DFT results

- InLiO [P4/mmm], Co substituting for Li, 25% Co: DFT (LDA) (remark: doubtful) density of states N(E) averaged over approximately EF ± 0.4 eV 0.442 states/eV per atom, spin polarization around the Fermi energy -53.39 %